Computed values

1. clean Si0.25Ge0.75(001)-2×1, band of the symmetric Si-Cl stretch of Cl bonded to Si (mixed with the Si-Si stretch of SiH bonded to two Cl and Si; one mode per cell) at the reacting site after the step SiH2Cl2(g) → SiHCl2* + H* (at the two atoms of one dimer (bare Si and bare Si)), computational cell 2.5 nm² in area: rev-vdW-DF2 (remark: not checked against measurements; the product may have lower forms) surface-normal component of the infrared intensity per cell 21 km/mol
2. amorphous SiO2 with 4.1 OH per nm², band of the scissor of SiH2 bonded to two O (one mode per cell) at the reacting site after the step O-H* + O-SiH3* → (O)2SiH2* + H2 (earlier: SiH3(NiPr2) binds at O-H and loses NiPr2 as HNiPr2), 1.5 nm² cell: PBEsol (remark: not checked against measurements; one small patch, and a learned potential made the glass; the product may have lower forms; rough, from few k-points) in-plane infrared intensity I_x + I_y per cell 26 km/mol
3. clean Si0.5Ge0.5(001)-2×1, band of the Si-H stretch of SiH3 bonded to Si (one mode per cell) at the reacting site after the step SiH4(g) → SiH3* + H* (at the two atoms of one dimer (bare Si and bare Si)), computational cell 2.5 nm² in area: PBEsol (remark: not checked against measurements; the product may have lower forms) surface-normal component of the infrared intensity per cell 9.3 km/mol
4. β-Si3N4(0001) with 6.0 NH2 and 6.0 NH per nm², band of the N-Si stretch of SiH3 bonded to N (mixed with the Si-N stretch of NH bonded to two Si; one mode per cell) at the reacting site after the step N-H* + SiH3(NiPr2) → N-SiH3* + HNiPr2, 1.5 nm² cell: r²SCAN+rVV10 (remark: not checked against measurements; the product may have lower forms) surface-normal component of the infrared intensity per cell 100 km/mol
5. H/Si(100)-(2×1) at 1 ML coverage (one H on each dimerized Si), band of the Si-H stretch of SiH bonded to three Si (3 modes per cell) at the reacting site after the step Si-H* + SiCl4 → Si-SiCl3* + HCl, computational cell 1.2 nm² in area: PBEsol (remark: not checked against measurements; the product may have lower forms; rough, from few k-points) in-plane infrared intensity I_x + I_y per cell 42 km/mol
6. 2×1-reconstructed (100) face of germanium with each row consisting of identically oriented OH–Ge–Ge–H dimers, band of the antisymmetric C-H stretch of CH3 bonded to N (the 3rd highest in wavenumber of 3 such; 4 modes per cell) at the reacting site after the step O-H* + Hf(NEtMe)4 → O-Hf(NEtMe)3* + HNEtMe, computational cell 1.3 nm² in area: r²SCAN+rVV10 (remark: not checked against measurements; this method's intensities are noisy on Si and Ge, and weak ones by twofold or more; the product may have lower forms) surface-normal component of the infrared intensity per cell 25 km/mol
7. hydrogen-terminated diamond (111) surface with one H on each surface C, band of the Mo-Cl stretch of Cl bonded to Mo (mixed with the skeletal bend at Mo bonded to C, Cl and two O; one mode per cell) at the reacting site after the step C-H* + MoO2Cl2 → C-MoO2Cl* + HCl, computational cell 0.9 nm² in area: r²SCAN+rVV10 (remark: not checked against measurements; the product may have lower forms) surface-normal component of the infrared intensity per cell 11 km/mol
8. α-Al2O3(0001) (hydroxylated, bridging OH: 15.3 nm⁻²), band of the O-H stretch of hydrogen-bonded OH bonded to two Al (one mode per cell) at the reacting site after the step O-MoF5* + H2O → O-MoF4(OH)* + HF (earlier: MoF6 binds at O-H and loses F as HF), computational cell 1.4 nm² in area: rev-vdW-DF2 (remark: not checked against measurements; the product may have lower forms) surface-normal component of the infrared intensity per cell 94 km/mol
9. bare Mo(110), band of the in-plane vibration of H bonded to three Mo (mixed with the up-and-down vibration of H bonded to three Mo; the lower in wavenumber of 2 such; one mode per cell) at the reacting site before the step Cl* + H* → HCl (earlier: HCl dissociates at a bond to H), 1.1 nm² cell: PBEsol (remark: not checked against measurements) surface-normal component of the infrared intensity per cell 0.4 km/mol
10. hydroxylated monoclinic HfO2(-111), with 2.3 terminal OH and 2.3 bridging OH per nm², band of the Hf-O stretch of OH bonded to Hf (one mode per cell) at the reacting site before the step (O)2HfCl2* + H2O → (O)2HfCl(OH)* + HCl (earlier: HfCl4 binds at O-H and loses Cl as HCl, then the grafted group loses Cl as HCl to another O-H), 1.3 nm² cell: PBEsol (remark: not checked against measurements; rough, from few k-points) in-plane infrared intensity I_x + I_y per cell 8.4 km/mol
11. clean (0001) surface of ruthenium, band of the skeletal bend at C bonded to two C and N (mixed with the skeletal bend at CH bonded to two C and Ru; the 3rd highest in wavenumber of 3 such; one mode per cell) at the reacting site after the step aniline → NHPh* + H* (aniline dissociates at a bond to H), computational cell 1.0 nm² in area: PBEsol (remark: not checked against measurements; the product may have lower forms) surface-normal component of the infrared intensity per cell 0.3 km/mol
12. hydroxylated bixbyite In2O3(111), with 3.4 bridging OH per nm², band of the O-H stretch of OH bonded to Hf and In (one mode per cell) at the reacting site after the step O-H* + HfCl4 → O-HfCl3* + HCl, 1.8 nm² cell: r²SCAN+rVV10 (remark: not checked against measurements; the product may have lower forms) surface-normal component of the infrared intensity per cell 2.7 km/mol
13. amorphous Ta2O5 with 4.7 OH per nm², band of the bend of OH bonded to Ta (the highest in wavenumber of 3 such; one mode per cell), 1.3 nm² cell: r²SCAN+rVV10 (remark: not checked against measurements; one small patch, and a learned potential made the glass) surface-normal component of the infrared intensity per cell 89 km/mol
14. H-terminated 4H-SiC(0001) (one H per surface Si atom), band of the Si-H stretch of SiH bonded to three C (3 modes per cell) at the reacting site after the step Si-H* + SiMe3(NMe2) → Si-SiMe3* + HNMe2, computational cell 1.0 nm² in area: rev-vdW-DF2 (remark: not checked against measurements; the product may have lower forms) surface-normal component of the infrared intensity per cell 13 km/mol